Computed values

At the HSE06 level, RbTaF6 in No. 225 shows a calculated band-gap energy of 8.81 eV.
At the PBE level, Pd2Pt4Si3 in No. 119 shows a calculated band-gap energy of 0.00 eV.